Calculated properties

* reaction Ru(EtCp)(dmpd)* → Ru(dmpd)* + (EtCp)* on Ru(0001) precovered with 3.8 NH per nm², 1.59 nm² cell, dmpd: 2,4-dimethylpentadienyl: harmonic transition-state theory on rev-vdW-DF2 (remark: this method missed its lab check on clean surfaces' barriers; the saddle is mainly another motion than the bond's breaking; may be too fast, as any rise to the separated fragments isn't counted) log10(k_1/s⁻¹), forward step, T = 200 °C 1.8, log10(k_1/s⁻¹), forward step, T = 300 °C 3.8, log10(k_1/s⁻¹), forward step, T = 400 °C 5.2